DFT results

Rb₂NaMoF₆ (space group Fm3̄m); r²SCAN+U; maximum phonon frequency: 537 1/cm; phonon band centre: 212 1/cm; Θ_D from the first moment of the phonon DOS: 406 K; maximum phonon gap width Δω_max: 167 1/cm; zero-point energy: 39.4 meV/atom; c_V(298 K): 0.551 J g⁻¹ K⁻¹
K₃O(NO₂) (space group I4cm); r2SCAN; maximum phonon frequency: 1255 1/cm; phonon band centre: 278 1/cm; Θ_D from the first moment of the phonon DOS: 533 K; maximum phonon gap width Δω_max: 476 1/cm; zero-point energy: 51.7 meV/atom; c_V(298 K): 0.819 J g⁻¹ K⁻¹
clinoenstatite-type magnesium metagermanate; r2SCAN; maximum phonon frequency: 908 1/cm; frequency of the uppermost LO branch as q → 0: 900 1/cm; phonon band centre: 419 1/cm; Θ_D from the first moment of the phonon DOS: 804 K; maximum phonon gap width Δω_max: 70 1/cm; zero-point energy: 78.0 meV/atom
CaSc₂Te₄ (space group P2/m); r²SCAN+rVV10; maximum phonon frequency: 265 1/cm; frequency of the uppermost LO branch as q → 0: 265 1/cm; phonon band centre: 132 1/cm; Θ_D from the first moment of the phonon DOS: 253 K; maximum phonon gap width Δω_max: 0 1/cm; zero-point energy: 24.5 meV/atom
BaPdS₂ (space group Cmcm); r²SCAN+rVV10; maximum phonon frequency: 343 1/cm; phonon band centre: 172 1/cm; Θ_D from the first moment of the phonon DOS: 330 K; maximum phonon gap width Δω_max: 0 1/cm; zero-point energy: 31.9 meV/atom; c_V(298 K): 0.302 J g⁻¹ K⁻¹
K2Na3P3O10 (space group C2/c); r2SCAN; maximum phonon frequency: 1240 1/cm; frequency of the uppermost LO branch as q → 0: 1238 1/cm; phonon band centre: 426 1/cm; Θ_D from the first moment of the phonon DOS: 817 K; maximum phonon gap width Δω_max: 109 1/cm; zero-point energy: 79.2 meV/atom
ordered Ga₀.₅Al₀.₅P (space group P4̄m2); r2SCAN; maximum phonon frequency: 478 1/cm; frequency of the uppermost LO branch as q → 0: 477 1/cm; phonon band centre: 280 1/cm; Θ_D from the first moment of the phonon DOS: 537 K; maximum phonon gap width Δω_max: 21 1/cm; zero-point energy: 52.1 meV/atom
BaMgPF (space group P4/nmm); r2SCAN; maximum phonon frequency: 379 1/cm; frequency of the uppermost LO branch as q → 0: 379 1/cm; phonon band centre: 202 1/cm; Θ_D from the first moment of the phonon DOS: 388 K; maximum phonon gap width Δω_max: 8 1/cm; zero-point energy: 37.6 meV/atom